Simulation summary

r2SCAN+rVV10 run on dehydrated amorphous SiO₂ with strained, exposed Si sites and 1.4 free OH/nm², S atom (bonded to H and C, and to Si of the surface) of intact adsorbed PhSH, areal coverage of 0.69 per square nanometer (remark: one small patch, and a learned potential made the glass; the surface is metastable, as it has a lower form) finished: bond length S-H = 1.35 Å, bond length S-C = 1.79 Å, bond length S-Si (to the surface) = 2.35 Å, height above the adsorbate-free surface's top heavy atom = 0.6 Å
r2SCAN+rVV10 run on clean TiN(100) surface, S atom (bonded to H and C, and to Ti of the surface) of intact adsorbed MeSH, areal coverage of 0.86 per square nanometer finished: bond length S-H = 1.35 Å, bond length S-C = 1.81 Å, bond length S-Ti (to the surface) = 2.66 Å, height above the adsorbate-free surface's top heavy atom = 2.6 Å